[optB88-vdW//rev-vdW-DF2] reaction Ni(acac)2* → Ni(acac)* + acac* on Al/Ni-terminated NiAl(110) precovered with 2.4 CH3 per nm², 1.64 nm² cell, acac: acetylacetonate (remark: the same calculation in rev-vdW-DF2 missed its lab check on clean surfaces' barriers; any barrier to entering the layer is left out; only an estimate, as no saddle converged): ETS relative to the gas-phase reactant = -1.37 eV
[rev-vdW-DF2] NH₃(a) → NH₂(a) + H(a) on the Mo(110) surface with a preadsorbed bromine density of 6.2 atoms/nm², periodic surface cell of 1.12 square nanometres (remark: this method missed its lab check on clean surfaces' barriers; any barrier to entering the layer is left out): ETS relative to the gas-phase reactant = -0.11 eV